Calculated properties

Formula & Space group & Method & Result \\
\hline
C14 MgCo2 & P63/mmc & PBE & magnetic moment 0.90 μB per atom \\
GdPdSb & P6$_{3}$mc, No. 186 & PBE & formation energy -1.08 eV per atom \\
Sc$_{4}$Mg$_{4}$B$_{6}$O$_{5}$ & R$\bar{3}$m, No. 166 & PBE & formation energy -1.83 eV per atom \\
Rb$_{2}$LiCoF$_{6}$ & P6$_{3}$mc, No. 186 & r2SCAN+U & formation energy -2.78 eV per atom \\